harmonic transition-state theory on RPBE//rev-vdW-DF2 run on N(CH3)2* dissociation into CH3NCH2* and H* on Si-terminated NbSi2(10-12) with 5.9 preadsorbed N atoms per nm², 1.53 nm² surface supercell (remark: the surface itself rearranges; the layer has a lower arrangement that the search missed; the barrier may be too low, as DFT didn't follow the whole path) finished: log10 kf(200 °C) in s⁻¹ = 3.2, log10 kf(300 °C) in s⁻¹ = 5.1, log10 kf(400 °C) in s⁻¹ = 6.3
r2SCAN run on amorphous mixed oxide of indium, gallium and zinc in the atomic proportions 10:1:1, In atom (with a share of the trapped electrons; neighbours O at 2.08, 2.09 and 2.24 Å; nearest metal In at 2.92 Å; 1.36 Å from the defect) at an O vacancy (charge 0; the missing O was bonded to 4 In; nearest metals In at 1.4 Å, In at 2.1 Å, In at 2.2 Å, In at 2.5 Å and In at 3.8 Å) (remark: such values missed their lab check, which had only other elements; a learned potential made the glass; it may ionize in a larger cell) finished: indium-115 quadrupolar coupling C_Q = 278 MHz, η (EFG) = 0.41
PBEsol on r2SCAN geometries run on CMo in P-6m2, #187, Hf_Mo (remark: not checked against measurements) finished: solution energy of Hf relative to bulk Hf and bulk Mo = 0.66 eV
HSE06 ΔSCF on r2SCAN+rVV10 geometries run on bare β-Ga2O3(010), surface Ga atom (bonded to 3 O, and to Cl of the adsorbate; level with the adsorbate-free surface's top heavy atom; one of 3 alike) beside reacted SiH2Cl2 (split into SiH2 (on O) and 2 × Cl (on Ga)), coverage 0.73 per nm² (remark: its lab check passed, but had no case like this; the surface is metastable, as it has a lower form; other products may be lower) finished: Ga 2p3/2 binding energy shift relative to the substrate peak = 0.67 eV
rev-vdW-DF2 run on an adlayer of N(CH3)2 on Al/Cu-terminated θ-CuAl2(101), 1.41 nm² cell (remark: not checked against measurements; the surface itself rearranges; may be far too high, as forms that rebuild the surface were set aside) finished: E_f/adsorbate (mean) at 6.4 per nm², gas references CH4, NH3 and H2 = 1.78 eV
DD-r2SCAN run on theta-Al2O3, Mg_Al, Al site surrounded by 6 O atoms averaging 1.93 Å away, m_tot(q = 0) = 1 μB, m_tot(q = -1) = 0 μB (remark: from an extrapolated curve; such values missed their lab check) finished: relaxation energy in charge state 0, from the equilibrium geometry of charge state -1 = 1.46 eV, S (q = 0, from the q = -1 geometry) = 23
RPBE run on Zn at the Ru(0001)/O-terminated α-quartz SiO2(0001) coincidence interface, 0.82 nm² of interface per solute atom, surface cell ratio 13:4, relative rotation 13.9°, residual SiO2 strain -0.9% / -0.9% (remark: not checked against measurements; an idealized interface, with no sites tried inside the SiO2; may depend strongly on the coverage) finished: minimum segregation energy over all sites, relative to a substitutional site in bulk Ru (negative if bound) = -0.68 eV
DD-r2SCAN + one-dimensional multiphonon theory with HSE06 coupling run on hexagonal BN, N_B, net magnetization 0 μB (q = +2), 1 μB (q = +1) (remark: the repulsion is overstated; such values missed their lab check badly, and real capture can be far faster) finished: hole capture cross-section σp at room temperature via direct multiphonon emission, defect charge q = +1 before capture = 1.4e-21 cm²
binary-encounter-Bethe (BEB) theory on G0W0 levels//ωB97X-D3(BJ) run on gaseous W(NtBu), name: (tert-butylimido)tungsten (remark: not checked against measurements) finished: σ_ion (total, electron impact, 50 eV) = 20.6 Å², σ_ion (total, electron impact, 70 eV) = 21.2 Å², σ_ion (total, electron impact, 100 eV) = 20.1 Å², σ_ion (total, electron impact, 200 eV) = 15.6 Å², σ_ion (total, electron impact, 500 eV) = 9.01 Å², σ_ion (total, electron impact, 1000 eV) = 5.43 Å²
DD-PBE0 run on an O vacancy in amorphous In-Hf oxide (In:Hf = 5:1), mean over sites (remark: a learned potential made the glass; not checked against measurements; only 8 of 24 sites gave a value; in r2SCAN it would probably ionise first at most sites; a larger cell would probably lower r2SCAN's barrier at most sites) finished: smallest single-jump barrier for the vacancy to move, charge 0 = 1.56 eV
r2SCAN on rescaled PBEsol geometries run on Ni in Fm-3m, free-standing 0.61 nm diameter [110] nanowire, 7 atoms per repeat (remark: this method missed its lab check on elements' work functions) finished: workfunction ϕ = 4.50 eV
r2SCAN run on Os2Al3 in I4/mmm, free-standing 0.63 nm diameter [100] nanowire, 7 atoms per repeat, as Al4Os3 (remark: not checked against measurements; magnetic here, unlike the bulk, perhaps spuriously) finished: energy per atom relative to the bulk crystal at 0 K (excess atoms referenced to Os metal) = 1.620 eV per atom, 0 K surface excess energy per nominal area with a metallic Os reservoir for off-stoichiometric atoms = 2.97 J/m²